Computed values

* Ti2GeSiO8 (space group C2, monoclinic), neutral O vacancy defect (site 2 of 4), 24-atom cell: HSEsol calculated widest gap near the Fermi level 4.068 eV, calculated gap between filled and empty levels 4.068 eV
* orthorhombic PdS2 (space group Pbca), sheet, 4 layers: rev-vdW-DF2 mean distance to the nearest neighbour 2.190 Å, height between the outermost atoms 12.52 Å, mean spacing of the layers 3.739 Å
* CuO (space group P42/mmc), (101) surface, 7.6 Å film: GGA-PBEsol work function 5.43 eV; vs experimental value: CuO (C2/c): work function = 5.34 eV (photoelectric threshold of semiconductor, surface possibly not fully clean)
* Ba2HfZrO6 (space group P4/mmm): GGA-PBEsol (remark: doubtful) hole mass (harmonic mean over directions) 1.208 m_e
* Hf3CN2 (space group P2_1/m, monoclinic): r²SCAN volume 11.8 Å³/atom
* ruthenium cobalt silicide (RuCoSi2) (space group P2_1, monoclinic): GGA-PBEsol lattice constant a 4.560 Å, lattice constant b 4.561 Å, lattice constant c 4.567 Å
* wurtzite GaP (space group P6_3mc, hexagonal), (10-10) surface, 6.6 Å film: HSE06@PBE ionization energy 5.73 eV; vs experimental value: GaP (F-43m): ionisation energy = 6.01 eV
* SnSi4C5 (space group P3m1, trigonal), neutral Si vacancy defect (site 3 of 4), 30-atom cell: BLYP (remark: doubtful: the moment doesn't fit the electron count, so bands are partly filled on this k-mesh) net spin moment of the cell 0.725 μB, largest spin moment on one atom 0.113 μB